DFT results

r²SCAN+rVV10 run on KCuO2(010) (Cmcm) with a La2O3(0001) (P-3m1) overlayer finished: work of interfacial separation = 0.288 J m-2, shortest interfacial contact distance = 2.56 Å, potential step due to the interface dipole = 2.09 eV
r²SCAN+rVV10 run on MoTe2(001) (P2_1/m) with an Al(111) (Fm-3m) overlayer finished: work of interfacial separation = 0.465 J m-2, shortest interfacial contact distance = 2.78 Å, Φ(Al) − Φ(MoTe2) = -0.599 eV
r²SCAN+rVV10 run on Ba2ZrS4(001) (I4/mmm) with an Er(10-10) (P6_3/mmc) overlayer, coincidence cell 2 (remark: this method failed a lab check: work of separation) finished: work of interfacial separation = 1.34 J m-2
r²SCAN+rVV10 run on Pm-3m MgPd(111) on Fm-3m Cu(111) finished: work of interfacial separation = 2.86 J m-2, shortest interfacial contact distance = 2.52 Å, Φ(MgPd) − Φ(Cu) = -0.477 eV